Formula & Functional & Remark & Result \\
\hline
Fe$_{2}$B(001) deposited on TiC(100) & r2SCAN+rVV10 & - & work of separation 3.69 J/m²; shortest distance across 1.67 Å; contact potential 0.777 eV \\
CsS(101) deposited on BaSnO$_{3}$(110) & r2SCAN+rVV10 & - & work of separation 0.714 J/m²; shortest distance across 2.71 Å; interface dipole -3.24 eV \\
P2/c ScNbO4(110) on F-43m BN(110) & r2SCAN+rVV10 & - & work of separation 1.78 J/m²; shortest distance across 1.48 Å; interface dipole -1.73 eV \\
Ti$_{2}$Se(100) deposited on Nb$_{3}$Si$_{2}$(100) & r2SCAN+rVV10 & - & work of separation 3.49 J/m²; shortest distance across 2.38 Å; contact potential 0.442 eV \\
Fm-3m Al(100) on P63/m Ba4Ta2O9(10-12), fit 2 & r2SCAN+rVV10 & this method failed a lab check: work of separation & work of separation 0.997 J/m² \\
Ag(111) deposited on Xe(111) & r2SCAN+rVV10 & this method failed a lab check: work of separation & work of separation 0.231 J/m² \\
P63/mmc Zr2InN(0001) on P-3m1 ZrSe2(0001) & r2SCAN+rVV10 & this method failed a lab check: work of separation & work of separation 2.01 J/m² \\
Ti-terminated Ti$_{2}$SC(0001) (211 MAX structure)–Ni(001) interface & r2SCAN+rVV10 & - & work of separation 4.92 J/m²; work of adhesion (at most twice the metal's surface energy) 4.92 J/m²; contact angle 46.5 degrees; spacing 2.09 Å \\
Na(110) deposited on Pd$_{7}$Se$_{2}$(10-1) & r2SCAN+rVV10 & - & work of separation 1.73 J/m²; shortest distance across 2.70 Å; contact potential -2.14 eV \\
C2/m TaTe2(20-1) on P4/mbm Hf3Si2(110) & r2SCAN+rVV10 & - & work of separation 2.44 J/m²; shortest distance across 2.77 Å; contact potential 0.732 eV \\
hexagonal La(0001) deposited on Bi$_{2}$Te$_{3}$(0001) & r2SCAN+rVV10 & this method failed a lab check: work of separation & work of separation 1.76 J/m² \\
ZrC(001) (rock salt structure)–Pb(111) interface & r2SCAN+rVV10 & - & work of separation 1.21 J/m²; work of adhesion (at most twice the metal's surface energy) 0.931 J/m²; contact angle 0 degrees; spacing 2.61 Å \\
Pd(111) deposited on SnNb$_{2}$O$_{6}$(100) & r2SCAN+rVV10 & this method failed a lab check: work of separation & work of separation 1.44 J/m² \\
CsHgF$_{3}$(110) deposited on SrTiO$_{3}$(110) & r2SCAN+rVV10 & - & work of separation 1.23 J/m²; shortest distance across 1.96 Å; interface dipole -0.116 eV \\
Fm-3m Ac(100) on I4mm Pb2ZrTiO6(110) [perovskite (100)] & r2SCAN+rVV10 & this method failed a lab check: work of separation & work of separation 2.51 J/m² \\
Nb$_{2}$O$_{5}$(110) (B-type pentoxide structure)–Sn(100) interface & r2SCAN+rVV10 & this method failed a lab check: a work of adhesion's change between two substrates & work of separation 0.580 J/m²; work of adhesion (at most twice the metal's surface energy) 0.576 J/m²; contact angle 91.7 degrees \\
MnAl(001) deposited on HfN(100) & r2SCAN+rVV10 & - & work of separation 2.10 J/m²; shortest distance across 2.27 Å; contact potential 1.66 eV \\
MgPd(110) deposited on NbPd$_{3}$(101), lattice match 2 & r2SCAN+rVV10 & - & work of separation 3.22 J/m²; shortest distance across 2.41 Å; contact potential -0.466 eV \\
TbMg(110) deposited on TiSi$_{2}$(021) (Cmcm) & r2SCAN+rVV10 & - & work of separation 2.81 J/m²; shortest distance across 2.55 Å; contact potential -1.23 eV \\
Mg-terminated KMgF$_{3}$(001) (cubic perovskite structure)–RuAl(110) interface & r2SCAN+rVV10 & this method failed a lab check: a work of adhesion's change between two substrates & work of separation 0.520 J/m²; work of adhesion (at most twice the metal's surface energy) 0.520 J/m²; contact angle 144 degrees \\
ZrO2-terminated BaZrO$_{3}$(001) (cubic perovskite structure)–CuAu(101) interface & r2SCAN+rVV10 & this method failed a lab check: a work of adhesion's change between two substrates & work of separation 1.13 J/m²; work of adhesion (at most twice the metal's surface energy) 1.13 J/m²; contact angle 101 degrees \\
WB$_{2}$(0001) deposited on Sc$_{2}$C(0001) & r2SCAN+rVV10 & - & work of separation 4.30 J/m²; shortest distance across 2.36 Å; contact potential 2.26 eV \\
Al(100) deposited on TiC(100) & r2SCAN+rVV10 & - & work of separation 2.28 J/m²; shortest distance across 2.01 Å; contact potential -0.399 eV \\
Pnma AlO2H(100) on P42/nmc ZrO2(100) & r2SCAN+rVV10 & - & work of separation 1.26 J/m²; shortest distance across 0.972 Å; interface dipole 0.250 eV \\